Computed values

With r2SCAN+rVV10, we obtain for a single Zr adatom at a B step (with a triangular microfacet) of Rh(111) (remark: the slab's magnetism may be an artefact) a relative energy of the lower-edge step site (terrace = 0) of -0.814 eV. With PBEsol ΔSCF on r2SCAN+rVV10 geometries, we obtain for a Zr atom (bonded to 4 N, and to 2 F of the surface) of intact adsorbed Zr(NMe2)4 on fluorinated (-111) surface of monoclinic HfO2 with 18.3 F atoms per nm² (coverage 0.76 per nm²) (remark: its lab check passed, but had no case like this; the surface is metastable, as it has a lower form; its calibration, in a metal, may not carry over; a bond of the surface opens; less sure for a transition metal in a compound) an E_B(Zr 3d5/2) (adsorbate-free surface E_vac = 0, calibrated to one experimental line) of 187.40 eV. Calculations on the reaction Mg-O-H* + AlMe3 → Mg-O-AlMe2* + CH4 (next cycle's ligand exchange; following O-H* + MgCp2 → O-Mg(C5H5)* + CpH and then O-Mg(C5H5)* + H2O → O-Mg(OH)* + CpH; the grafted Mg is bonded to two O and one OH of the surface) on SiO2(101) (α-cristobalite, 4.9 single silanols/nm²) (1.63 nm² cell) with transition-state theory on HSE06-D3(BJ)//r2SCAN+rVV10 (remark: r2SCAN+rVV10 missed its lab check on barriers; the reference surface relaxed to a lower form; the starting fragment isn't quite the equation's; the surface rearranged as it relaxed) yield a log10 of the reaction rate per free site (s⁻¹) from the gas phase at 1 Torr and 400 °C of 4.3. With r²SCAN, we obtain for a CuInP2S6-type monolayer of CuGaP2S6 (in a form with no polar shift, on the polar form's lattice) (remark: not checked against measurements) an E − E_polar of 275.34 meV per 10-atom cell. Calculations on Ta on the Si site at the Σ11 (113)[1-10] symmetric tilt grain boundary in fluorite NiSi2 (one solute atom per 0.72 nm²) with RPBE (remark: not checked against measurements) yield a segregation energy from its most stable form, off the lattice sites beside an empty Si site, in bulk NiSi2 (negative if bound) (most stable site) of -1.32 eV. Calculations on S substituting for one Ru atom at a depth of 4.2 Å in Al/Ru-terminated RuAl(110) with r2SCAN+rVV10 on rescaled rev-vdW-DF2 geometries (remark: the same calculation in rev-vdW-DF2 missed its lab check on pure metals; the slab may have a lower magnetic state) yield a substitutional formation energy E_f (μ_S from gaseous H2S minus H2, μ_Ru from bulk solid Ru) of 1.56 eV. With DD-PBE0 on HSE06 geometries, we obtain for F on O's site next to a vacancy of O in HfSiO4 in I41/amd (charge -2, spin 1/2, about Cs symmetry, nucleus: Si with 4 O at 1.64 to 1.70 Å, 2.74 Å from the atom with the most spin) a ∫(ρ↑ − ρ↓) dV over the atom's Voronoi cell of -0.010 electrons. Calculations on the aqueous cleavage of the Si-N bond of Si(OSiH3)(NH2)2-NHSiH3 (a cluster model of silicon oxynitride) by HF2⁻ with NH4⁺ (3 further explicit waters, etchant at 1 mol/L, its parts already together, associative path) with ωB97M-V/SMD//B3LYP-D4 (remark: this method missed its lab check) yield a Gibbs energy of the third reaction intermediate (adduct) minus the summed Gibbs energies of the individual reactants at 25 °C of -59.9 kJ mol⁻¹, a Gibbs free energy change at 25 °C from the separated reactants to transition state 4 (in which 2 H transfers occur) of -10.8 kJ mol⁻¹, a G(INT4, adduct) − G(separated reactants) at 25 °C of -24.8 kJ mol⁻¹, a ΔG of TS5 (Si–N cleavage) vs. separated reactants at 25 °C of -7.1 kJ mol⁻¹ and a Gibbs energy ΔG of the post-reactive complex relative to the reactants at infinite separation (25 °C) of -95.1 kJ mol⁻¹. With LDA, we obtain for polar orthorhombic (Pca21) ZrO2 with S on 1.56% of the anion sites (stress-free, Zr32O63S cell, lowest unconstrained path found for polarization reversal in 32 formula units) (remark: not checked against measurements; its saddle is one of uniform reversal) an activation barrier for ferroelectric switching of 34.8 meV per formula unit. With rev-vdW-DF2, we obtain for atomic H on Cl-precovered Mo(321) (7.2 Cl/nm²) (1.11 nm² cell) an adsorbate net charge from Bader charge analysis of -0.41 e, a change in work function due to adsorption of -0.07 eV and an ω_max of the adsorbate (harmonic) of 1234 cm⁻¹. With DD-r2SCAN, we obtain for a native O interstitial in hexagonal lanthanum(III) oxide (net spin 1 μB at charge -1 and 0 μB at charge -2) (remark: one charge is never the lowest (negative U); such values missed their lab check) a vertical emission energy for recombination of a conduction band electron with the defect in charge state -1 of 2.47 eV and an E_opt (vertical), electron photoionization to the conduction band from charge -2 of 5.13 eV. With ωB97M-V/SMD//B3LYP-D4, we obtain for the reaction in water of the OH⁻ anion with the silicon nitride model compound Si(NH2)3-NH2 to break the Si–N bond (no further explicit waters, etchant at 1 mol/L, associative path) (remark: this method missed its lab check; the change with temperature is unreliable; with so few waters the barrier may be far off; ωB97M-V's Si-N barriers are far below those from measured etch rates) a Δ‡G at 80 °C (greatest increase from the reactants or any preceding local minimum) of 84.5 kJ mol⁻¹ and a log10 of the per-bond transition state theory rate in s⁻¹ at 80 °C in 1 M etchant of 0.4.